{"compound": "tetragonal BaGaIr₂P", "space_group": "I4mm", "method": "r²SCAN", "formation energy per atom [eV per atom]": -0.86}
{"compound": "orthorhombic GeLa₆Zn₅", "space_group": "Cmmm", "method": "r²SCAN", "real dielectric function ε1(633 nm)": -6.5, "optical dielectric constant (imaginary part, 633 nm)": 22}
{"compound": "hexagonal GeN₂SiV₄", "space_group": "P6̄m2", "method": "r²SCAN", "V 3d partial density of states at the Fermi level per eV per V atom": 0.82, "Ge 4s partial density of states at the Fermi level per eV per Ge atom": 0.015, "Ge 4p partial density of states at the Fermi level per eV per Ge atom": 0.13, "Si 3p partial density of states at the Fermi level per eV per Si atom": 0.15, "N 2p partial density of states at the Fermi level per eV per N atom": 0.056}
{"compound": "monoclinic Pt₃Sc₂Zn₂", "space_group": "C2/m", "method": "r²SCAN", "reflectivity for light of wavelength 450 nm [%]": 42, "reflectivity for light of wavelength 550 nm [%]": 55, "reflectivity for light of wavelength 633 nm [%]": 58, "reflectivity for light of wavelength 650 nm [%]": 57}
{"compound": "Tl3BiCl6", "space_group": "P42/m", "method": "r²SCAN+rVV10", "formation energy per atom [eV per atom]": -1.25}
{"compound": "orthorhombic Ba₃Ga₂Pd₂", "space_group": "Immm", "method": "r²SCAN", "Pd-site Vzz [×10²¹ V/m²]": -11.3, "Pd quadrupolar asymmetry parameter ηQ": 0.02, "abs(CQ) for Pd [MHz]": 180, "position of the highest-frequency peak in the palladium NQR spectrum [MHz]": 53.9, "Ga-site Vzz [×10²¹ V/m²]": 3.31, "Ga quadrupolar asymmetry parameter ηQ": 0.64}
{"compound": "C2H6ClN5O4", "space_group": "P-1", "method": "r²SCAN+rVV10 shifted to the HSE06 gap", "direct optical absorption onset E_onset at 1 μm⁻¹ [eV]": 5.83, "theoretical absorption onset energy minus bandgap [eV]": 0.15, "direct optical absorption onset E_onset at 10 μm⁻¹ [eV]": 5.91, "optical absorption coefficient for vertical transitions at a wavelength of 589 nm [per μm]": 0.00, "maximum theoretical PV efficiency for a 0.5-micrometer-thick absorber (direct absorption only) [%]": 0.0}
{"compound": "orthorhombic Cu₂F₉K₃Mg", "space_group": "Pmmm", "method": "r²SCAN+U", "E_hull [meV per atom]": 24, "density [g/cm^3]": 3.77}